Relaxed structures from a DFT study of interstitial H in amorphous In-Hf-Zn oxide (In:Hf:Zn = 3:1:2)

They can include metastable forms and reference structures, such as a clean host or a free molecule. Learned potentials proposed many of the starting structures, and made any amorphous part.

A periodic cell (HHf10In30O85Zn20, charge +1), relaxed in r2SCAN:
146
Lattice="12.2085 0 0 0 12.2085 0 0 0 12.2085" pbc="T T T"
Zn 5.157 8.206 0.011
O 10.288 1.162 0.129
O 5.683 6.307 0.109
O 5.399 11.517 0.208
O 12 11.223 0.345
O 7.13 1.846 0.509
Zn 9.053 5.611 0.553
O 6.832 9.017 0.586
O 0.456 8.313 0.715
Zn 7.348 12.147 0.926
Zn 3.795 3.059 1.034
O 2.863 11.075 1.031
O 3.689 1.186 1.134
O 1.295 5.642 1.13
Zn 0.789 3.679 1.206
O 5.455 3.814 1.523
O 9.462 9.03 1.48
In 2.342 9.17 1.56
O 0.523 1.272 1.73
O 7.957 4.596 1.862
In 11.223 10.026 1.943
Hf 6.061 5.707 2.035
Hf 4.675 11.761 2.103
Hf 10.66 1.195 2.165
O 10.253 6.122 2.176
O 11.356 3.346 2.265
O 4.543 9.475 2.325
Zn 1.672 12.084 2.295
In 0.03 6.884 2.409
O 6.698 11.275 2.518
Hf 6.921 2.826 2.576
O 2.411 3.397 2.58
O 7.219 7.25 2.633
O 8.872 2.028 2.651
Hf 6.631 9.282 2.674
Zn 2.536 5.401 2.82
O 4.243 6.231 2.84
Zn 9.778 4.342 2.894
O 0.877 10.42 2.887
O 10.159 11.6 2.917
O 5.532 1.332 3.088
In 9.243 7.616 3.275
O 1.984 7.946 3.267
Zn 3.499 1.987 3.53
O 3.254 12.175 3.524
O 11.248 8.413 3.551
O 6.215 4.612 3.843
O 0.764 5.386 3.764
In 0.498 3.091 3.942
In 3.966 7.962 4.003
O 8.253 9.345 4.018
O 11.172 1.537 4.235
O 5.725 8.901 4.546
O 7.266 2.59 4.718
In 0.748 9.352 4.675
O 9.505 4.072 4.801
In 9.47 10.761 4.846
In 9.21 1.903 4.923
O 1.635 1.496 5.011
Zn 4.622 4.353 4.978
In 6.015 1.055 5.262
O 4.21 2.415 5.332
O 8.47 6.776 5.404
Zn 12.178 0.491 5.495
In 7.568 4.817 5.521
O 2.551 10.068 5.644
O 11.468 10.827 5.557
In 2.949 12.103 5.58
O 8.277 0.109 5.705
Zn 7.223 8.335 5.651
O 2.888 4.876 5.847
In 0.862 5.753 5.812
O 0.358 3.635 5.941
O 3.888 7.415 5.994
O 0.524 7.862 6.09
O 4.965 11.64 6.107
Zn 10.593 3.897 6.434
O 5.566 5.154 6.529
O 9.182 9.181 6.571
In 2.388 2.911 6.73
In 4.278 9.426 6.79
O 11.179 5.638 6.93
O 10.016 2.024 6.966
In 9.879 7.224 7.02
O 0.292 0.427 7.426
O 6.301 1.671 7.397
O 6.283 8.871 7.378
O 2.931 0.934 7.544
O 7.949 3.956 7.452
Hf 3.731 6.094 7.494
Zn 11.269 10.91 7.548
In 8.303 0.943 7.881
O 1.612 6.094 7.897
In 5.882 3.668 7.987
Hf 0.937 8.153 8.047
In 4.952 0.216 8.152
O 3.112 8.146 8.249
In 8.11 9.92 8.151
O 3.775 3.905 8.322
O 0.728 10.166 8.286
O 9.629 11.446 8.418
In 11.504 1.963 8.5
O 1.085 3.199 8.512
O 3.549 10.822 8.498
Zn 0.098 5.033 8.624
O 11.214 7.894 8.562
O 6.894 11.524 8.671
Hf 1.718 11.938 8.796
O 8.943 6.302 8.872
O 5.132 6.321 9.05
O 10.769 3.825 9.13
Zn 6.088 7.964 9.154
H 8.349 6.923 9.335
In 8.676 4.118 9.4
O 8.874 1.664 9.821
O 11.818 0.397 9.936
O 7.755 8.795 9.873
O 6.568 3.796 10.037
In 2.455 3.3 10.082
Zn 10.533 7.025 10.139
In 3.162 9.188 10.065
O 5.11 0.646 10.219
O 1.184 8.174 10.191
O 2.142 1.143 10.37
O 5.165 9.203 10.452
O 12.074 5.852 10.627
O 1.973 10.824 10.63
In 6.313 10.953 10.63
In 9.863 11.95 10.564
O 2.775 5.414 10.69
In 4.948 5.153 10.784
O 10.315 9.806 10.835
Zn 11.285 4.085 11.07
Zn 5.902 2.216 11.173
In 0.148 9.74 11.164
O 4.165 3.235 11.33
O 9.392 4.142 11.478
In 3.509 0.068 11.567
O 0.667 3.105 11.577
Hf 1.544 6.638 11.57
O 9.276 7.09 11.586
O 8.171 11.203 11.627
In 0.349 0.973 11.819
Zn 8.789 2.325 11.812
Hf 8.672 8.977 11.849
O 3.142 8.048 12.07

A periodic cell (HHf10In30O85Zn20, charge +1), relaxed in HSE06:
146
Lattice="12.2085 0 0 0 12.2085 0 0 0 12.2085" pbc="T T T"
Zn 5.172 8.198 0.005
O 10.278 1.141 0.144
O 5.657 6.287 0.129
O 5.389 11.533 0.199
O 12.049 11.213 0.355
O 7.125 1.847 0.503
Zn 9.057 5.608 0.539
O 6.849 9.014 0.581
O 0.479 8.298 0.714
Zn 7.332 12.141 0.904
Zn 3.815 3.036 1.028
O 2.875 11.05 1.028
O 3.658 1.17 1.132
O 1.288 5.646 1.131
Zn 0.793 3.669 1.214
O 9.491 9.047 1.457
O 5.444 3.81 1.564
In 2.351 9.155 1.559
O 0.514 1.26 1.72
O 7.951 4.59 1.85
In 11.232 10.045 1.947
Hf 6.072 5.697 2.054
Hf 4.666 11.75 2.1
Hf 10.668 1.205 2.183
O 10.253 6.12 2.179
O 11.371 3.347 2.293
O 4.557 9.465 2.32
Zn 1.671 12.066 2.269
In 0.028 6.881 2.405
O 6.685 11.273 2.504
Hf 6.924 2.816 2.582
O 2.394 3.394 2.586
O 7.237 7.25 2.616
O 8.881 2.042 2.655
Hf 6.64 9.282 2.668
Zn 2.528 5.403 2.812
Zn 9.774 4.339 2.902
O 4.257 6.198 2.897
O 0.878 10.407 2.891
O 10.179 11.606 2.929
O 5.522 1.33 3.084
In 9.256 7.641 3.231
O 2.019 7.956 3.267
Zn 3.484 1.98 3.526
O 11.262 8.406 3.532
O 3.247 12.176 3.522
O 0.765 5.407 3.771
O 6.255 4.612 3.862
In 0.506 3.094 3.956
In 3.986 7.949 4.013
O 8.28 9.351 3.996
O 11.169 1.546 4.25
O 5.748 8.872 4.52
O 7.268 2.56 4.712
In 0.761 9.351 4.671
O 9.49 4.061 4.809
In 9.475 10.762 4.85
In 9.209 1.901 4.935
O 1.634 1.494 5.025
Zn 4.631 4.379 4.981
In 5.974 1.096 5.264
O 4.198 2.445 5.319
O 8.466 6.769 5.428
Zn 12.171 0.488 5.504
In 7.577 4.827 5.536
O 11.462 10.817 5.563
In 2.951 12.107 5.575
O 8.323 0.107 5.719
Zn 7.23 8.339 5.655
O 2.548 10.088 5.659
In 0.868 5.767 5.811
O 0.374 3.651 5.938
O 2.885 4.887 5.864
O 3.89 7.432 6.008
O 0.559 7.873 6.086
O 4.963 11.678 6.094
Zn 10.604 3.906 6.421
O 5.562 5.157 6.544
O 9.138 9.165 6.578
In 2.397 2.919 6.734
In 4.243 9.423 6.819
O 11.185 5.654 6.916
O 10.016 2.033 6.978
In 9.86 7.215 7.029
O 0.293 0.423 7.438
O 6.302 1.676 7.403
O 6.251 8.892 7.377
O 2.934 0.936 7.538
O 7.934 3.967 7.456
Hf 3.729 6.092 7.497
Zn 11.27 10.914 7.557
In 8.304 0.934 7.873
O 1.609 6.106 7.896
In 5.878 3.67 7.99
In 4.954 0.217 8.141
Hf 0.929 8.153 8.052
In 8.091 9.924 8.152
O 3.776 3.9 8.325
O 3.101 8.15 8.266
O 0.728 10.168 8.3
O 9.613 11.439 8.417
In 11.516 1.964 8.492
O 1.092 3.194 8.515
O 11.202 7.899 8.545
O 3.557 10.824 8.484
Zn 0.1 5.027 8.609
O 6.884 11.524 8.671
Hf 1.732 11.932 8.794
O 8.946 6.289 8.875
O 10.767 3.813 9.116
O 5.114 6.326 9.066
Zn 6.08 7.973 9.143
H 8.363 6.915 9.337
In 8.676 4.1 9.392
O 8.844 1.658 9.815
O 11.786 0.421 9.942
O 7.769 8.778 9.855
O 6.562 3.805 10.027
In 2.453 3.292 10.086
Zn 10.537 7.017 10.13
In 3.162 9.179 10.075
O 5.087 0.636 10.207
O 1.172 8.181 10.197
O 2.128 1.136 10.375
O 5.164 9.212 10.452
In 9.842 11.957 10.546
O 12.077 5.851 10.616
O 1.993 10.819 10.621
In 6.29 10.966 10.621
O 2.766 5.397 10.705
In 4.936 5.154 10.787
O 10.33 9.836 10.847
Zn 11.29 4.085 11.046
Zn 5.903 2.213 11.148
In 0.157 9.744 11.172
O 4.168 3.236 11.324
O 9.393 4.136 11.46
In 3.497 0.066 11.568
O 0.658 3.096 11.584
Hf 1.539 6.64 11.571
O 9.284 7.102 11.584
O 8.152 11.201 11.594
In 0.32 0.975 11.817
Zn 8.794 2.322 11.82
Hf 8.68 8.988 11.831
O 3.142 8.047 12.058

A periodic cell (Hf10In30O85Zn20), relaxed in r2SCAN:
145
Lattice="12.2085 0 0 0 12.2085 0 0 0 12.2085" pbc="T T T"
O 10.313 1.182 0.128
O 5.665 6.279 0.117
O 5.408 11.468 0.179
O 11.982 11.211 0.351
O 7.157 1.856 0.475
Zn 9.032 5.588 0.56
O 6.813 8.993 0.603
O 0.448 8.3 0.719
Zn 7.346 12.162 0.917
Zn 3.794 3.043 1.023
O 2.856 11.065 1.016
O 3.725 1.167 1.094
O 1.274 5.628 1.119
Zn 0.763 3.676 1.192
O 5.455 3.801 1.512
O 9.459 9.023 1.519
In 2.351 9.15 1.55
O 0.535 1.268 1.732
O 7.956 4.586 1.887
Hf 6.044 5.699 2.049
In 11.223 10.013 1.957
Hf 4.677 11.75 2.077
Hf 10.655 1.185 2.156
O 10.25 6.112 2.183
O 11.35 3.333 2.269
O 4.529 9.478 2.34
Zn 1.674 12.069 2.288
In 0.026 6.872 2.415
O 6.69 11.267 2.502
Hf 6.927 2.813 2.558
O 2.421 3.382 2.568
O 7.206 7.238 2.634
O 8.868 2 2.651
Hf 6.623 9.273 2.682
Zn 2.535 5.395 2.802
O 4.235 6.241 2.845
Zn 9.785 4.338 2.911
O 0.886 10.405 2.883
O 10.164 11.59 2.922
O 5.537 1.323 3.074
In 9.234 7.594 3.299
O 1.978 7.925 3.252
Zn 3.521 1.983 3.526
O 3.26 12.181 3.504
O 11.251 8.398 3.563
O 6.187 4.591 3.844
O 0.771 5.362 3.752
In 0.509 3.062 3.933
In 3.947 7.979 4.022
O 8.246 9.342 4.006
O 11.18 1.52 4.232
O 5.724 8.893 4.554
O 7.269 2.578 4.705
In 0.762 9.342 4.672
O 9.509 4.051 4.809
In 9.214 1.886 4.918
In 9.476 10.737 4.854
O 1.637 1.464 5.026
Zn 4.606 4.329 4.993
In 6.026 1.043 5.26
O 4.211 2.386 5.335
O 8.45 6.748 5.353
Zn 12.164 0.499 5.531
In 7.556 4.79 5.514
O 2.623 10.026 5.577
O 11.483 10.81 5.551
In 2.971 12.076 5.567
O 8.278 0.092 5.696
Zn 7.226 8.323 5.654
In 0.864 5.73 5.804
O 0.359 3.612 5.929
O 2.88 4.847 5.86
O 3.923 7.374 5.996
O 0.618 7.841 6.067
O 4.983 11.631 6.106
Zn 10.595 3.876 6.458
O 5.553 5.12 6.54
O 9.15 9.145 6.534
In 2.354 2.882 6.748
In 4.296 9.384 6.821
O 11.186 5.64 6.89
O 10.013 1.995 6.952
In 9.781 7.152 7.065
O 6.31 1.656 7.396
O 7.945 3.94 7.437
O 6.306 8.821 7.402
O 0.259 0.434 7.455
O 2.924 0.904 7.543
Hf 3.729 6.074 7.506
Zn 11.29 10.863 7.54
In 8.315 0.92 7.889
O 1.601 6.063 7.908
In 5.881 3.64 7.995
Hf 0.914 8.118 8.04
In 8.12 9.902 8.131
In 4.967 0.19 8.157
O 3.106 8.11 8.233
O 0.778 10.147 8.226
O 3.759 3.877 8.329
O 9.656 11.386 8.396
O 1.032 3.163 8.528
O 11.197 7.922 8.519
O 3.565 10.798 8.493
In 11.407 1.928 8.575
Zn 0.059 5.025 8.615
O 6.912 11.523 8.66
O 8.843 6.447 8.823
Hf 1.701 11.929 8.795
O 10.709 3.844 9.096
O 5.145 6.305 9.054
Zn 6.263 7.858 9.19
In 8.635 4.443 9.353
O 9.033 1.522 9.804
O 11.857 0.324 9.949
O 6.576 3.799 10.031
Zn 10.334 7.061 10.042
O 7.694 9.017 9.966
In 3.169 9.154 10.044
In 2.427 3.289 10.076
O 5.131 0.634 10.213
O 1.188 8.17 10.178
O 2.144 1.134 10.385
O 5.155 9.123 10.441
O 12 5.894 10.606
O 1.979 10.798 10.616
In 6.366 10.849 10.621
In 9.891 11.864 10.569
O 2.741 5.402 10.683
In 4.929 5.142 10.78
O 10.333 9.739 10.85
Zn 11.242 4.114 11.035
Zn 5.897 2.21 11.166
In 0.163 9.718 11.185
O 4.153 3.229 11.319
O 9.344 4.158 11.434
In 3.532 0.032 11.535
Hf 1.488 6.621 11.547
O 0.621 3.111 11.559
O 9.222 7.084 11.624
Zn 8.806 2.301 11.68
O 8.206 11.201 11.684
In 0.347 0.969 11.823
Hf 8.667 8.964 11.894
O 3.119 8.017 12.075
Zn 5.143 8.174 12.206

A periodic cell (Hf10In30O85Zn20), relaxed in HSE06:
145
Lattice="12.2085 0 0 0 12.2085 0 0 0 12.2085" pbc="T T T"
Zn 5.152 8.17 0
O 10.307 1.169 0.142
O 5.641 6.263 0.133
O 5.403 11.486 0.172
O 12.031 11.199 0.362
O 7.148 1.859 0.477
Zn 9.037 5.591 0.545
O 6.828 8.991 0.597
O 0.464 8.285 0.716
Zn 7.332 12.158 0.901
Zn 3.816 3.018 1.015
O 2.871 11.035 1.013
O 3.689 1.149 1.099
O 1.263 5.63 1.12
Zn 0.774 3.66 1.199
O 9.475 9.043 1.506
In 2.354 9.135 1.55
O 5.443 3.798 1.555
O 0.528 1.255 1.721
O 7.949 4.58 1.87
In 11.226 10.031 1.964
Hf 6.059 5.688 2.061
Hf 4.671 11.732 2.076
Hf 10.666 1.197 2.171
O 10.245 6.108 2.191
O 11.37 3.333 2.295
O 4.548 9.462 2.33
Zn 1.675 12.049 2.262
In 0.019 6.867 2.41
O 6.68 11.263 2.493
Hf 6.931 2.804 2.562
O 2.404 3.378 2.571
O 7.226 7.236 2.62
O 8.88 2.019 2.656
Hf 6.64 9.271 2.674
Zn 2.526 5.395 2.794
Zn 9.779 4.329 2.912
O 4.246 6.205 2.888
O 0.883 10.393 2.887
O 10.18 11.6 2.933
O 5.527 1.319 3.071
In 9.244 7.607 3.281
O 2.014 7.939 3.256
Zn 3.51 1.97 3.516
O 11.264 8.389 3.545
O 3.256 12.173 3.504
O 0.772 5.385 3.761
In 0.517 3.066 3.948
O 6.228 4.596 3.863
In 3.974 7.955 4.022
O 8.273 9.347 3.994
O 11.177 1.531 4.247
O 5.747 8.863 4.527
O 7.272 2.551 4.696
In 0.774 9.338 4.668
O 9.496 4.041 4.814
In 9.213 1.884 4.93
In 9.476 10.744 4.856
O 1.638 1.464 5.032
Zn 4.62 4.352 4.996
In 5.991 1.08 5.262
O 4.201 2.414 5.319
O 8.457 6.744 5.367
Zn 12.163 0.487 5.525
In 7.568 4.801 5.524
O 2.602 10.057 5.612
O 11.472 10.798 5.554
In 2.974 12.086 5.564
O 8.316 0.092 5.709
Zn 7.23 8.328 5.661
In 0.871 5.744 5.805
O 0.378 3.625 5.927
O 2.88 4.859 5.873
O 3.913 7.396 6.006
O 0.633 7.852 6.066
O 4.98 11.667 6.094
Zn 10.607 3.885 6.438
O 9.106 9.128 6.55
O 5.552 5.13 6.554
In 2.372 2.892 6.746
In 4.255 9.383 6.843
O 11.196 5.649 6.882
O 10.014 2.003 6.965
In 9.776 7.146 7.073
O 6.309 1.661 7.401
O 7.93 3.945 7.433
O 6.268 8.845 7.401
O 0.271 0.423 7.453
O 2.93 0.91 7.538
Hf 3.727 6.074 7.507
Zn 11.288 10.87 7.547
In 8.314 0.918 7.886
O 1.601 6.076 7.905
In 5.881 3.644 7.993
Hf 0.906 8.121 8.044
In 4.969 0.19 8.149
In 8.098 9.911 8.132
O 0.769 10.149 8.25
O 3.765 3.876 8.331
O 3.095 8.117 8.251
O 9.638 11.387 8.391
In 11.448 1.932 8.542
O 1.054 3.165 8.524
O 11.19 7.928 8.508
O 3.566 10.802 8.482
Zn 0.063 5.021 8.604
O 6.899 11.523 8.661
O 8.879 6.399 8.82
Hf 1.718 11.922 8.793
O 10.718 3.814 9.089
O 5.123 6.313 9.07
Zn 6.221 7.889 9.181
In 8.645 4.409 9.341
O 8.954 1.511 9.818
O 11.823 0.357 9.947
O 6.57 3.809 10.017
Zn 10.34 7.035 10.035
O 7.688 9.02 9.957
In 2.433 3.28 10.08
In 3.16 9.148 10.057
O 5.109 0.623 10.203
O 1.177 8.175 10.187
O 2.133 1.125 10.388
O 5.142 9.142 10.451
In 9.863 11.883 10.544
O 12.008 5.884 10.591
O 1.992 10.796 10.611
In 6.356 10.857 10.618
O 2.735 5.384 10.7
In 4.922 5.142 10.78
O 10.342 9.782 10.858
Zn 11.252 4.104 11.018
Zn 5.904 2.204 11.134
In 0.164 9.72 11.19
O 4.16 3.229 11.312
O 9.35 4.157 11.419
In 3.524 0.031 11.539
Hf 1.484 6.62 11.548
O 0.621 3.098 11.567
O 9.238 7.104 11.625
Zn 8.806 2.302 11.695
O 8.191 11.204 11.662
In 0.319 0.967 11.819
Hf 8.677 8.981 11.881
O 3.115 8.014 12.067

A periodic cell (HHf10In30O85Zn20, charge +1), relaxed in r2SCAN:
146
Lattice="12.2085 0 0 0 12.2085 0 0 0 12.2085" pbc="T T T"
Zn 4.974 8.163 0.147
O 11.45 11.116 0.099
O 10.344 1.239 0.23
O 5.457 6.288 0.265
O 7.319 1.856 0.547
O 6.757 8.985 0.526
Zn 9.006 5.457 0.694
O 0.358 8.312 0.688
Zn 7.46 12.129 0.801
O 2.917 11.098 0.879
O 3.859 1.237 1.017
Zn 3.74 3.144 1.113
O 1.225 5.653 1.085
Zn 0.476 3.851 1.15
O 5.583 3.706 1.417
O 9.452 8.718 1.409
In 2.286 9.237 1.51
O 0.517 1.122 1.724
In 11.096 9.921 1.857
Hf 4.678 11.76 1.879
O 7.974 4.56 2.099
Hf 5.987 5.609 2.116
Hf 10.663 1.112 2.229
O 10.292 6.017 2.208
O 4.516 9.335 2.18
O 6.654 11.184 2.312
Zn 1.771 12.042 2.267
O 11.386 3.259 2.408
In 0.045 6.879 2.463
Hf 6.997 2.736 2.608
O 7.134 7.195 2.611
Hf 6.561 9.219 2.604
O 2.507 3.285 2.685
O 0.787 10.42 2.726
O 8.922 1.973 2.774
Zn 2.522 5.292 2.767
O 4.176 6.181 2.856
O 10.098 11.486 2.88
O 5.643 1.227 3.059
Zn 9.824 4.288 3.058
In 9.185 7.506 3.246
O 1.92 7.965 3.166
O 3.354 12.117 3.424
Zn 3.701 1.894 3.484
O 11.19 8.396 3.567
O 0.82 5.332 3.745
O 6.047 4.469 3.894
O 8.198 9.293 3.931
In 0.618 2.921 3.954
In 3.844 7.904 3.994
O 11.186 1.402 4.325
O 5.626 8.883 4.551
In 0.765 9.404 4.58
O 7.301 2.547 4.775
In 9.484 10.676 4.798
In 9.254 1.861 5.021
O 9.488 4.056 4.957
O 1.628 1.347 5.064
Zn 4.618 3.918 5.118
In 6.173 0.868 5.29
O 8.433 6.686 5.303
O 2.733 9.996 5.35
O 4.303 1.978 5.354
In 3.087 12.078 5.541
In 7.483 4.703 5.558
Zn 7.269 8.301 5.555
O 11.48 10.759 5.589
O 8.296 0.004 5.708
Zn 12.151 0.416 5.709
In 1.012 5.704 5.782
O 0.332 3.59 5.906
O 2.887 4.508 5.892
O 0.876 7.837 5.918
O 3.944 7.192 5.994
O 5.035 11.478 6.278
Zn 10.695 3.957 6.491
O 9.146 9.19 6.451
In 4.503 9.316 6.507
O 5.595 4.73 6.67
In 9.936 7.232 6.828
In 2.076 2.671 6.904
O 11.349 5.737 6.863
O 9.755 2.133 7.095
O 6.393 8.724 7.327
O 6.494 1.565 7.374
Hf 3.832 5.757 7.403
O 0.292 0.903 7.538
Zn 11.17 10.293 7.546
O 2.932 0.769 7.572
H 8.6 3.374 7.623
O 7.954 4.112 7.712
O 1.798 6.203 7.842
Hf 1.278 8.316 7.838
O 0.943 10.386 7.943
In 8.348 0.667 8.008
O 11.377 8.34 8.082
O 3.245 8.816 8.145
In 5.033 0.226 8.25
In 8.12 9.743 8.171
In 5.843 3.334 8.37
O 3.721 3.79 8.428
O 9.694 11.173 8.527
O 0.917 3.369 8.634
Zn 0.099 5.204 8.607
In 11.186 2.078 8.728
O 9.071 6.751 8.668
O 6.879 11.392 8.813
Hf 1.512 12.071 8.905
O 4.975 6.327 8.996
O 10.557 4.073 9.058
Zn 5.991 7.913 9.114
O 3.716 11.434 9.536
In 8.572 5.029 9.719
Zn 10.589 7.407 9.713
O 9.171 1.407 9.836
O 5.338 1.592 9.904
O 11.837 0.439 9.963
O 1.242 8.18 9.983
O 7.581 8.845 9.95
In 2.349 3.404 10.158
O 6.606 4.179 10.214
In 3.091 9.468 10.181
O 2.088 1.288 10.507
O 11.921 6.082 10.496
O 5.039 8.976 10.522
O 1.518 10.83 10.605
O 2.641 5.497 10.657
O 10.283 9.054 10.726
In 6.438 10.526 10.736
In 9.985 11.789 10.719
In 4.793 5.314 10.814
Zn 11.239 4.248 10.936
In 0.019 9.564 11.135
In 3.912 0.578 11.22
O 4.055 3.413 11.449
Zn 6.033 2.651 11.482
O 9.415 4.116 11.537
O 8.617 6.646 11.472
Hf 1.435 6.732 11.51
Zn 8.906 2.279 11.645
O 0.516 3.186 11.583
O 8.343 10.973 11.702
Hf 8.581 8.581 11.826
In 0.372 0.963 11.853
O 2.962 8.093 12.055
O 5.532 11.729 12.126

A periodic cell (HHf10In30O85Zn20, charge +1), relaxed in HSE06:
146
Lattice="12.2085 0 0 0 12.2085 0 0 0 12.2085" pbc="T T T"
O 11.437 11.103 0.104
O 10.361 1.24 0.242
Zn 4.967 8.157 0.183
O 5.458 6.276 0.26
O 7.325 1.856 0.534
O 6.792 9.005 0.517
Zn 9.032 5.465 0.679
O 0.369 8.293 0.695
Zn 7.441 12.121 0.792
O 3.801 1.253 0.935
O 2.982 11.003 1.006
Zn 3.762 3.153 1.095
O 1.204 5.656 1.094
Zn 0.573 3.791 1.192
O 5.588 3.702 1.425
O 9.475 8.712 1.401
In 2.312 9.15 1.541
O 0.519 1.063 1.707
In 11.095 9.919 1.868
Hf 4.656 11.885 1.852
O 7.976 4.551 2.061
Hf 6.01 5.595 2.1
O 4.542 8.987 2.142
Hf 10.681 1.109 2.239
O 10.28 6.01 2.228
O 6.565 11.182 2.294
Zn 1.755 11.975 2.28
O 11.412 3.237 2.42
In 0.027 6.866 2.469
Hf 7.01 2.741 2.61
O 2.441 3.28 2.619
O 7.145 7.19 2.616
Hf 6.552 9.203 2.589
O 0.787 10.356 2.733
O 8.935 1.976 2.776
Zn 2.472 5.287 2.765
O 4.184 6.036 2.889
O 10.114 11.483 2.895
O 5.6 1.287 3.032
Zn 9.826 4.266 3.05
In 9.186 7.517 3.24
O 1.948 7.912 3.202
O 3.344 12.159 3.433
Zn 3.612 1.932 3.524
O 11.192 8.374 3.567
O 0.787 5.325 3.771
O 6.115 4.478 3.901
O 8.2 9.302 3.915
In 0.572 2.948 4.007
In 3.912 7.784 3.959
O 11.178 1.406 4.344
O 5.608 8.9 4.549
In 0.774 9.388 4.591
O 7.304 2.522 4.764
In 9.475 10.677 4.804
In 9.246 1.85 5.03
O 9.483 4.041 4.958
O 1.628 1.394 5.072
Zn 4.649 3.959 5.118
In 6.153 0.894 5.292
O 4.306 2.024 5.349
O 8.431 6.697 5.317
O 2.676 10.071 5.413
In 7.504 4.719 5.561
Zn 7.259 8.325 5.556
O 11.468 10.751 5.591
In 3.076 12.114 5.553
O 8.296 0.001 5.702
Zn 12.147 0.413 5.719
In 1.004 5.726 5.793
O 0.33 3.611 5.947
O 2.888 4.528 5.889
O 0.887 7.846 5.932
O 3.948 7.198 5.983
O 5.024 11.514 6.258
Zn 10.679 3.976 6.508
O 9.104 9.19 6.458
In 4.461 9.326 6.467
O 5.613 4.755 6.673
In 9.919 7.242 6.84
In 2.093 2.704 6.913
O 11.34 5.759 6.858
O 9.74 2.119 7.1
O 6.35 8.77 7.322
O 6.499 1.572 7.372
Hf 3.828 5.766 7.405
O 2.924 0.799 7.569
O 0.277 0.88 7.551
H 8.599 3.358 7.604
Zn 11.159 10.301 7.553
O 7.97 4.105 7.694
O 1.801 6.214 7.84
Hf 1.269 8.331 7.854
In 8.342 0.671 8.021
O 0.924 10.387 7.997
O 11.363 8.345 8.06
O 3.241 8.825 8.145
In 5.04 0.227 8.23
In 8.086 9.769 8.163
In 5.847 3.347 8.353
O 3.733 3.809 8.42
O 9.671 11.176 8.528
O 0.939 3.361 8.64
Zn 0.103 5.193 8.595
In 11.183 2.055 8.72
O 9.091 6.725 8.675
O 6.866 11.408 8.829
Hf 1.519 12.08 8.919
O 10.575 4.041 9.041
O 4.961 6.344 9.001
Zn 5.949 7.957 9.102
O 3.712 11.451 9.51
In 8.588 5.018 9.707
Zn 10.598 7.42 9.711
O 9.188 1.391 9.838
O 5.354 1.618 9.862
O 7.581 8.861 9.94
O 11.843 0.438 9.977
O 1.224 8.187 9.987
In 2.356 3.416 10.158
O 6.616 4.196 10.181
In 3.092 9.475 10.178
O 2.093 1.302 10.502
O 11.927 6.071 10.476
O 5.031 8.996 10.549
O 1.549 10.839 10.641
O 2.639 5.486 10.677
O 10.314 9.066 10.726
In 9.993 11.78 10.718
In 4.793 5.328 10.802
In 6.443 10.519 10.754
Zn 11.257 4.241 10.928
In 3.948 0.631 11.143
In 0.046 9.575 11.165
O 4.082 3.424 11.422
Zn 6.063 2.679 11.456
O 9.423 4.12 11.51
Hf 1.422 6.729 11.51
O 8.646 6.663 11.468
O 0.528 3.184 11.601
Zn 8.933 2.275 11.652
O 8.347 10.986 11.694
In 0.367 0.982 11.849
Hf 8.603 8.594 11.813
O 2.935 8.09 12.023
O 5.521 11.766 12.092
